First-principles data

r2SCAN+rVV10//rev-vdW-DF2 gives SiH(CH3)3 on the (0001) surface of ruthenium precovered with 9.8 oxygen atoms per nm² (surface cell area 1.02 nm²) (remark: the same calculation in rev-vdW-DF2 missed its lab check on clean surfaces) an adsorption energy (negative if bound) of -1.50 eV.